First-principles data

elementary step CH3CH2OH* + * → CH2CH2OH* + H* on Ir(111)
functional: harmonic transition-state theory on RPBE//rev-vdW-DF2
log10 of the forward rate constant in s⁻¹ (200 °C): 3.5
log10 of the forward rate constant in s⁻¹ (300 °C): 5.0
log10 of the forward rate constant in s⁻¹ (400 °C): 6.0
log10 of the backward rate constant in s⁻¹ (300 °C, per site at unit coverages): 6.0
log10 of the reaction probability per collision from the gas (300 °C): -12.4

elementary step Mo(NH)I* → MoNI* + H* on β-Mo2N(001) (Mo/N termination)
functional: harmonic transition-state theory on optB88-vdW//rev-vdW-DF2
remark: the same calculation in rev-vdW-DF2 missed its lab check on barriers; the program warned about an electronic state
log10 of the forward rate constant in s⁻¹ (200 °C): 2.8
log10 of the forward rate constant in s⁻¹ (300 °C): 4.5
log10 of the forward rate constant in s⁻¹ (400 °C): 5.8
log10 of the backward rate constant in s⁻¹ (300 °C, per site at unit coverages): 3.3